Calculated properties

Compound & Symmetry & Case & Method & Result \\
\hline
LaCu$_2$Si$_3$ & P6/mmm & - & LDA & density of states within about 0.2 eV of the Fermi level 0.292 states/eV per atom \\
rutile TaO$_2$ & - & - & r2SCAN & density of states within about 0.2 eV of the Fermi level 0.376 states/eV per atom \\
Y$_2$ZnIn$_3$ & Cm & - & PBEsol & density of states within about 0.2 eV of the Fermi level 0.541 states/eV per atom; shear modulus (Hill average) 44.43 GPa; Young's modulus (Hill average) 109.5 GPa; Drude plasma energy (mean over directions) 3.542 eV; resistivity times mean free path, ρλ (mean over directions) 20.34 10⁻¹⁶ Ω m²; Poisson's ratio (Hill average) 0.233 \\
SrPtGe$_3$ & I4mm & at 5 GPa & HSE06 & density of states within about 0.2 eV of the Fermi level 0.267 states/eV per atom \\